DFT results

| crystal | case | theory | shortest F–Co distance between the molecule and the surface (F in the molecule, Co in the surface) [Å] | percentage elongation of the most stretched Mo-F bond of the adsorbate [%] | net Bader charge of the adsorbed molecule [e] |
|---|---|---|---|---|---|
| bare Co(0001) | MoF6 adsorbed, 0.84 nm² cell | r2SCAN+rVV10 | 2.01 | 9 | -1.01 |